Simulation summary

When the band of the C-C stretch of CH bonded to two C and Ru (mixed with the bend of CH bonded to two C and Ru; scissor of CH2 bonded to two C; the higher in wavenumber of 2 such; one mode per cell) at the reacting site after the step Ru(chd)(CO)3 → Ru(chd)(CO)2* + CO (chd = 1,3-cyclohexadiene) on (101) surface of α-cristobalite SiO2 with 4.9 Q³ silanols/nm² (1.6 nm² supercell) is calculated with rev-vdW-DF2 (remark: not checked against measurements; the product may have lower forms), the IR intensity per cell with the field normal to the surface is 0.5 km/mol.

We ran GGA-PBEsol on the band of the bend of OH bonded to Al and In (one mode per cell) at the reacting site before the step O-H* + O-AlMe2* → (O)2AlMe* + CH4 (earlier: AlMe3 monomer binds at O-H and loses Me as CH4) on amorphous InGaZnO4 with 6.9 OH per nm² (1.2 nm² cell) (remark: not checked against measurements; one small patch, and a learned potential made the glass) and found that its IR intensity per cell with the field normal to the surface is 67 km/mol.

We ran r2SCAN+rVV10 on the band of the scissor of NH2 bonded to Si (2 modes per cell) at the reacting site after the step N-H* + SiMe3(NMe2) → N-SiMe3* + HNMe2 on Si(100)-2×1 saturated with one NH2 and one H per dimer (NH2 groups aligned on one side of the row) (1.2 nm² supercell) (remark: not checked against measurements; the product may have lower forms) and found that its IR intensity per cell with the field normal to the surface is 9.9 km/mol.

We ran r2SCAN+rVV10 on the band of the rock of CH3 bonded to C (mixed with the rock of CH3 bonded to N; rock of CH2 bonded to C and N; the 2nd highest in wavenumber of 3 such; 3 modes per cell) at the reacting site after the step Hf(NEtMe)4 → Hf(NEtMe)3* + NEtMe* on bare beta-Si3N4 (0001) (1.5 nm² supercell) (remark: not checked against measurements; the product may have lower forms) and found that its IR intensity per cell with the field normal to the surface is 2.0 km/mol.